DFT results

Rh8Au in I4/mmm / GFN1-xTB (tight binding) / wavenumber of the lowest-lying optical phonon at the Brillouin zone centre (negative if imaginary): 90.04 cm^-1
Sr2PtAuGa12 in I4/mmm / DFT-PBEsol / wavenumber of the lowest-lying optical phonon at the Brillouin zone centre (negative if imaginary): 55.66 cm^-1